According to DFT-r2SCAN, LiAg₂PO₄ in I4̄ has an energy offset between the first and second valence bands of 0.11 eV.

According to DFT-r2SCAN, Ga₅As₂PS₃ in Pmm2 has an electron density-of-states effective mass of 0.21 m0, a conduction band effective density of states N_c at 300 K of 2.4e+18 per cm³, an energy separation to the next conduction band of 0.60 eV, a m_h* of 0.45 m0, a density of states effective mass of holes of 1.3 m0 and a VB effective density of states at 300 K of 3.7e+19 per cm³.

According to r2SCAN+U, Ra₂CuSi₂O₇ in P4̄2₁m has an absolute value of the spin moment μ_S at the Cu site (SOC included) of 0.72 μB.

According to DFT-r2SCAN, NbV₂Ir in P4₂/mmc has a real relative permittivity (n² − k²) at 633 nm of -4.7 and an imaginary part of the dielectric function at 633 nm of 41.

According to DFT-r2SCAN, ScTi2Zn3 in P4/mmm has a NN Ti–Zn separation of 2.72 Å and a NN Sc–Zn separation of 2.86 Å.

At the DFT-r2SCAN level, MgNi₁₁ in C2/m shows a product of resistivity and electron mean free path along the least favourable axis of 9.02 ×10⁻¹⁶ Ω m² and a current spin polarisation P of 43 %.

At the DFT-r2SCAN level, Tl₂Pb₂O₃ in C2/c shows a theoretical minimum direct band gap with spin-orbit coupling of 1.72 eV.

At the DFT-r2SCAN level, hexagonal perovskite BaVS₃ shows an unscreened plasma frequency of 1.70 eV, a root mean square (RMS) electron velocity on the Fermi surface of 2.44 ×10⁵ m/s, a figure of merit ρ_0λ of 43.5 ×10⁻¹⁶ Ω m², a lowest free-carrier plasma energy of 0.93 eV, a maximum plasma frequency of 2.64 eV and a resistivity scaling figure of merit ρλ for the best axis of 18.5 ×10⁻¹⁶ Ω m².